compound; space group; functional; theoretical band gap [eV]
tetragonal Ni2PtCoSi2; P4mm; r²SCAN; 0.00
triclinic Cd4Zn2S5Se; P1; HISS; 2.74